DFT-PBEsol predicts that a substitutional Se impurity at the P site (next to 3 Al and 1 Ga) in GaAlP₂ in R3m (under +4.5% of biaxial strain in the (0001) plane ({111} on the underlying cubic axes), 1 in 14) has a ΔE_sub of 0.3 eV. DFT (LDA) predicts that Al2AsPO8 in I-4 (remark: doubtful: it includes the strain energy of another functional's geometry) has an enthalpy of formation of -2.5 eV/atom. DFT-PBEsol gives the (100) surface of MgCdSe2 in Pmn21 (8.5 Å film) a VBM depth below vacuum of 6.0 eV. DFT (LDA) gives Sn₂GeSSe₅ in P1 a computed HOMO-LUMO energy gap ΔEHL of 0.000 eV.